DFT results

Within PBEsol+D3(BJ), monoclinic PbBi2O4 (space group C2/m) (remark: doubtful) is found to have a me* of 0.58 m_e.
Within rVV10, monoclinic C7H5Bi (space group Pc) is found to have a me* of 0.75 m_e.
monoclinic C4H9NO4Se (space group Pc) was studied in DFT (LDA), where its me* equals 2.96 m_e.
Within GFN1-xTB (tight binding), Ag3BrI2 (space group Imm2) is found to have a me* of 0.44 m_e.
Within DFT-r2SCAN, triclinic C10H6Cl2N2S2 (space group P-1) is found to have a me* of 1.10 m_e.
orthorhombic Li5PS4Cl2 (space group Amm2) (ε = -4.5% along [010], all other strain components zero) was studied in DFT (LDA), where its me* equals 1.19 m_e.
monoclinic La2ScInO6 (space group C2/m) was studied in DFT-HSE06, where its me* equals 0.96 m_e.
Within DFT-PBEsol, trigonal MgZnSe2 (space group P3m1) (+1.5% uniaxial deformation along [0001]) is found to have a me* of 0.13 m_e.
Within DFT-PBEsol, tetragonal Rb3TcO4 (space group I-42m) is found to have a me* of 1.46 m_e.
tetragonal SrMoS4 (space group I41/amd) (+4.5% biaxial strain in (001), no Poisson relaxation) was studied in GLLB-SC, where its me* equals 0.84 m_e.
Within DFT-r2SCAN, orthorhombic Mg2GaSbN4 (space group Pmn21) is found to have a me* of 0.19 m_e.
La2TaNbO8 (space group P2) (+2.25% shear strain between [100] and [010]) was studied in DFT-r2SCAN, where its me* equals 2.45 m_e.
Within r2SCAN+D4, triclinic C10H15N3O8 (space group P1) (remark: doubtful) is found to have a me* of 6.30 m_e.
Within DFT-r2SCAN, monoclinic Rb2Al2BiAsH2 (space group Pm) is found to have a me* of 0.15 m_e.
Within r2SCAN+D3(BJ), trigonal GaAl2As3 (space group P3m1) (remark: doubtful) is found to have a me* of 0.11 m_e.
monoclinic C2H6Hg (space group P21/c) (at 1.5 gigapascals) was studied in PBEsol+D3(BJ), where its me* equals 0.81 m_e.